First-principles data

ZB gallium(III) arsenide, Pt in an interstitial position (Pt_i) by DD-RSH-CAM → shortest Pt–As bond length, q = +1 2.47 Å, shortest Pt–Ga bond length, q = 0 2.40 Å
CuAu-I GaAlAs2, Ga-site Pt (PtGa), an ordered alloy by r2SCAN meta-GGA → shortest Pt–As bond length, q = +2 2.43 Å, displacement of Pt from the lattice site in charge state +2 0.06 Å, shortest Pt–As bond length, q = -2 2.44 Å, displacement of Pt from the lattice site in charge state -2 0.07 Å